Task: estimate the rev-vdW-DF2 result for scission of surface-bound (CH3)3CNH2 into surface-bound CH3C(CH3)CH3 and NH2 on the Hf/N termination of HfN(100).
Answer: transition-state C–N bond length for the bond being broken 2.26 Å, magnitude of the imaginary vibrational wavenumber at the saddle point, slab kept rigid 246 cm^-1, net Bader charge of the adsorbate at the transition state -0.57 e and ZPE correction to E_a,fwd -0.20 eV

Q: What does rev-vdW-DF2 give for CH2N(a) → CH2(a) + N(a) on the Pt(111) facet?
A: The transition-state C–N bond length for the bond being broken is 2.05 Å, the magnitude of the imaginary vibrational wavenumber at the saddle point, slab kept rigid is 438 cm^-1, the net Bader charge of the adsorbate at the transition state is -0.49 e and the ZPE correction to E_a,fwd is -0.09 eV.

Task: estimate the rev-vdW-DF2 result for the reaction iPr-amd* → CH3CH(CH3)NCCH3* + CH3CH(CH3)N* on Al-terminated Ni2Al3(10-11) (iPr-amd: N,N'-diisopropylacetamidinate).
Answer: transition-state C–N bond length for the bond being broken 2.02 Å, magnitude of the imaginary vibrational wavenumber at the saddle point, slab kept rigid 230 cm^-1, net Bader charge of the adsorbate at the transition state -2.44 e and ZPE correction to E_a,fwd -0.12 eV